- TaCsS3 in P6_3mc, No. 186: rSCAN (remark: doubtful: it includes the strain energy of another functional's geometry) formation energy -1.37 eV per atom
- Sc4AlGaN6 in P4/mmm, 1 + 1 superlattice: SCAN (remark: doubtful: it includes the strain energy of another functional's geometry) formation energy -1.66 eV per atom
- WSeTe, free-standing 2D crystal: SevenNet-l3i5 (machine-learned potential) (remark: doubtful: it includes the strain energy of another functional's geometry) formation energy -0.31 eV per atom
- MoGeSi in I4mm, No. 107: PET-OMAD-S (machine-learned potential) formation energy -0.40 eV per atom
- RhYAs in I4_1md, No. 109: LDA (remark: doubtful: it includes the strain energy of another functional's geometry) formation energy -1.11 eV per atom
- cubic barium chloride: PBE formation energy -2.62 eV per atom [measured: BaCl2 (Pnma): formation enthalpy = -860 kJ/mol, or -2.97 eV/atom (standard enthalpy, from Born-Haber cycle data)]
- Na6ZnAlSn in C2/m, 2 + 2 superlattice: SevenNet-l3i5 (machine-learned potential) formation energy -0.05 eV per atom
- Ru2IrCo in I4/mmm: PBE formation energy 0.07 eV per atom
- AgRbMg2F6 in P4/mmm, No. 123, superlattice with 1/1 periodicity: PBE formation energy -2.87 eV per atom
- Al2SeS, sheet: SevenNet-l3i5+D3(BJ) (machine-learned potential) formation energy -0.74 eV per atom
- SnPdNiAg in P3m1, No. 156: PET-OMat-S (machine-learned potential) formation energy 0.01 eV per atom
- SnHfCO in R3m, No. 160: PBEsol formation energy -1.19 eV per atom